| compound | symmetry | system | functional | remark | principal ¹⁷O hyperfine value (smallest in size) [MHz] | principal ¹⁷O hyperfine value (middle in size) [MHz] | principal ¹⁷O hyperfine value (largest in size) [MHz] | core-polarization part of the isotropic ¹⁷O hyperfine coupling [MHz] |
|---|---|---|---|---|---|---|---|---|
| orthorhombic HfO2 | No. 29 | complex formed by a substitutional Si impurity at the Hf site and a H interstitial defect (Si_Hf–H_i), charge 0, spin 1/2, about C1 symmetry, nucleus: O with 1 Si at 1.64 Å and 2 Hf at 2.19 to 2.21 Å, 1.64 Å from the atom with the most spin | HSE06 | this charge is never the stable one; the electron may be partly the host's own | -45.2 | -46.1 | -83.6 | 9.38 |